{"compound": "zinc-blende SiC (3C, F-43m) with 6.25% Zn substitution on the C sublattice (3.0×10²¹ dopants/cm³)", "system": "periodic array of neutral dopants, at the undoped r2SCAN lattice, site symmetry -43m", "method": "r2SCAN meta-GGA", "remark": "not checked against measurements", "average Zn nearest-neighbor distance [Å]": 2.154, "Zn off-centering distance [Å]": 0.00, "mag. moment/dopant [μ_B]": 2, "mean undoped-host bond length at the substitution site [Å]": 1.887}